Within r2SCAN, Li3Nd2LuSe4S2 (P-3m1) is found to have a calculated density of 5.18 g/cm3.
Within r2SCAN, Co5Pt4H (I-4m2) is found to have a calculated density of 14.79 g/cm3, an energy relative to competing phases of 58 meV/atom, an energy of cohesion of 4.93 eV per atom and a DOS at the Fermi level of 0.69 per eV per atom.
Within r2SCAN, RbSi₃As₃ (#36) (nonmagnetic calculation) is found to have a calculated density of 3.46 g/cm3 and an energy of cohesion of 3.65 eV per atom.
LuMg₂TaO₆ (#146) was studied in r2SCAN, where its calculated density equals 7.27 g/cm3, its energy relative to competing phases equals 37 meV/atom and its energy of cohesion equals 6.54 eV per atom.
Within r2SCAN+rVV10, MnO(OH) (#31) is found to have a calculated density of 4.26 g/cm3, an energy relative to competing phases of 22 meV/atom and an energy of cohesion of 4.61 eV per atom. Experimentally, MnO(OH) (manganite, P21/c) has a density of 4.3 g/cm³ (specific gravity).
Within r2SCAN+U, Mn2FeCl6 (P42/mnm) is found to have a calculated density of 3.11 g/cm3 and an energy relative to competing phases of 20 meV/atom.
paramontroseite VO2 (Pnma) was studied in PBE, where its calculated density equals 4.21 g/cm3, its energy relative to competing phases equals 44 meV/atom, its energy of cohesion equals 6.18 eV per atom and its DOS at the Fermi level equals 0.52 per eV per atom. Measurements on it find a density of 4 g/cm³ (paramontroseite, orthorhombic). Measurements on VO2 (P21/c) find a cohesive energy of 5.96 eV per atom (heats of formation).
Within r2SCAN, BeCN₂ (#14) is found to have a calculated density of 2.70 g/cm3, an energy relative to competing phases of -80 meV/atom and an energy of cohesion of 5.84 eV per atom.